{"formula": "ZrC", "sg": "Fm-3m", "case": "Os migration by the vacancy mechanism, on C's site, paired with a vacancy of C", "xc": "r2SCAN meta-GGA", "remark": "not checked against measurements", "solute–vacancy binding energy (positive = attractive) [eV]": 0.63}
{"formula": "elementary step cyclo[CH(SiCl)CHCHCHCH]_ads → Cp_ads + SiCl_ads at the silicon/titanium-terminated Ti5Si3(0001) surface", "xc": "RPBE//rev-vdW-DF2", "remark": "not checked against measurements; the program warned about an electronic state", "ΔE_rxn (species adsorbed separately) [eV]": -1.01}